formula & space group & case & method & density of states within about 0.2 eV of the Fermi level [states/eV per atom] \\
\hline
CaAuLi & Imm2 & at 1.5 GPa & rVV10 & 0.473 \\